Computed values

With transition-state theory on r2SCAN+rVV10, we obtain for the reaction C4H9S* + H2 → BuSH + H* at a full inhibitor layer of butanethiol (bound by BuSH → C4H9S* + ½ H2; 5.4 per nm²) on Pt(111) (clean surface) (1.67 nm² supercell, gas pressure 10 Pa) (remark: this method missed its lab check on layers' densities and losses; a lower path may exist; the loss may only thin the layer; the reference surface relaxed to a lower form) a log₁₀ of the net reaction rate per surface site (s⁻¹) at 150 °C, side reactions ignored of -5.2, a log₁₀ of the net reaction rate per surface site (s⁻¹) at 250 °C, side reactions ignored of -3.6, a log₁₀ of the net reaction rate per surface site (s⁻¹) at 350 °C, side reactions ignored of -2.4 and a log₁₀ of the net reaction rate per surface site (s⁻¹) at 450 °C, side reactions ignored of -1.6.
Calculations on the reaction MoO2Cl2 → MoOCl2* + O* at a full inhibitor layer of aniline (bound by aniline → C6H6N* + ½ H2; 3.5 per nm²) on W(110)-(2×1)-O (0.5 ML, threefold hollow sites) (1.70 nm² supercell, gas pressure 10 Pa) with transition-state theory on r2SCAN+rVV10 (remark: not checked against measurements; from a constrained structure, not a true saddle; the product can fall back, so it assumes a further step that takes 1 s; the top may be a constrained point on the way into the layer; with estimated vibrations) yield a log₁₀ of the net reaction rate per surface site (s⁻¹) at 250 °C, side reactions ignored of -9.0, a log₁₀ of the net reaction rate per surface site (s⁻¹) at 400 °C, side reactions ignored of -10.1 and a log₁₀ of the net reaction rate per surface site (s⁻¹) at 550 °C, side reactions ignored of -10.8.